{"formula": "beta-silicon nitride", "case": "Ga(Si) defect, charge 0, spin 1/2, about Cs symmetry, nucleus: Si with 4 N at 1.72 to 1.77 Å, 1.77 Å from the atom with the most spin, mean of 2 alike", "xc": "HSE06 hybrid DFT", "remark": "the isotropic part lacks core polarization", "²⁹Si isotropic hyperfine coupling constant [MHz]": 25.5, "silicon-29 dipolar hyperfine coupling constant (A∥ − A_iso)/2 [MHz]": 0.20}
{"formula": "4H-silicon carbide", "sg": "P6_3mc", "case": "V(C) defect, 4H polytype, charge +1, spin 1/2, on the quasi-cubic site of C, about Cs symmetry, nucleus: Si with 3 C at 1.85 to 1.90 Å, with the most spin", "xc": "DD-PBE0 on HSE06 geometries", "remark": "the isotropic part lacks core polarization", "²⁹Si isotropic hyperfine coupling constant [MHz]": -149, "silicon-29 dipolar hyperfine coupling constant (A∥ − A_iso)/2 [MHz]": -20.7}
{"formula": "α-quartz silicon dioxide", "sg": "P3_221", "case": "nearest-neighbor Mg(Si)–H(i) pair, charge 0, spin 1/2, about C1 symmetry, nucleus: Si with 4 O at 1.61 Å, 1.61 Å from the atom with the most spin", "xc": "r2SCAN on HSE06 geometries", "remark": "the isotropic part lacks core polarization", "²⁹Si isotropic hyperfine coupling constant [MHz]": 20.9, "silicon-29 dipolar hyperfine coupling constant (A∥ − A_iso)/2 [MHz]": 0.57}
{"formula": "diamond cubic silicon", "case": "nearest-neighbor In(Si)–Sn(Si) pair, charge 0, spin 1/2, about C3v symmetry, nucleus: Si with 4 Si at 2.35 to 2.36 Å, 5.86 Å from the atom with the most spin, mean of 3 alike", "xc": "HSE06 hybrid DFT", "remark": "the isotropic part lacks core polarization", "²⁹Si isotropic hyperfine coupling constant [MHz]": -6.50, "silicon-29 dipolar hyperfine coupling constant (A∥ − A_iso)/2 [MHz]": -2.08}